First-principles data

According to HSEsol, NaNbO3 (space group R3c, No. 161) has a computed VBM–CBM gap of 4.08 eV. In the lab, NaNbO3 (Pbcm) shows a band gap of 3.4 eV (photoconductivity).
According to rev-vdW-DF2, GeSi2C2 (space group R3m, No. 160) (at a pressure of 1.5 GPa) has an a of 2.883 Å, a c-axis length of 52.20 Å, a ρ_calc of 4.051 g/cm³, an average distance from each atom to its closest neighbor of 1.954 Å, a shortest center-to-vertex distance in the Si coordination polyhedron of 1.830 Å and a longest center-to-vertex distance in the Si coordination polyhedron of 2.883 Å.
At the DFT (PBEsol) level, Mo2HfCN2 (space group I4/mmm, No. 139) shows a ρ_calc of 10.73 g/cm³, an average distance from each atom to its closest neighbor of 2.123 Å, an a of 3.129 Å, a c-axis length of 12.98 Å and a ⟨d_NN⟩ (Mo site, 6-fold coordination) of 2.187 Å.
At the DFT-LDA level, LiScS2 (space group P3m1, No. 156) (biaxial ε_∥ = +2%, (0001) plane) shows a computed VBM–CBM gap of 0.97 eV.